PBEsol+DMFT run on VP4, (001)-cut slab, thickness t ≈ 8 Å finished: computed VBM–CBM gap = 0.0 eV
GW (G₀W₀@HSE06) run on BaSrPbS4 (space group P21/m, no. 11) finished: computed VBM–CBM gap = 2.8 eV
r2SCAN meta-GGA run on Hf6CuTe2 (space group P-62m), (10-10) surface, 6.5 Å film finished: computed VBM–CBM gap = 0.0 eV
vdW-DF-C09 run on Hf5MoRu4 (space group P4/mmm) finished: computed VBM–CBM gap = 0.0 eV
vdW-DF run on In2Sb4Te9 (space group Cm, no. 8), freestanding sheet, 1-layer slab finished: computed VBM–CBM gap = 0.6 eV
HSE06 hybrid DFT run on VMoO5 (010) (space group Cm, no. 8), 3.7 Å thick film finished: computed VBM–CBM gap = 2.6 eV; vs lab value: bulk VMoO5 (P4/n): optical gap = 0.9 eV (direct allowed extrapolation, lower of two edges, photoacoustic spectroscopy)
DFT (PBEsol) run on In8GaSn6 (space group R-3) finished: computed VBM–CBM gap = 0.0 eV
DFT (PBEsol) run on Hf2ZrC2N (11-20) (space group P3m1, no. 156), 9.8 Å thick film finished: computed VBM–CBM gap = 0.0 eV
HSE06 hybrid DFT run on Ca3Mg4La (space group P4/mmm), (110) surface, 11.1 Å film finished: computed VBM–CBM gap = 0.0 eV
DFT (PBEsol) run on HgZn2Te3 (space group Cc) finished: computed VBM–CBM gap = 0.5 eV
HSE06 hybrid DFT run on K4Ba4Hg4BiSb3 (space group P-43m, no. 215) (remark: doubtful: the k-points may have missed a band edge, or a crossing of bands) finished: computed VBM–CBM gap = 1.3 eV
MGGAC run on ScAgZrS4 (space group Imma, no. 74) finished: computed VBM–CBM gap = 1.1 eV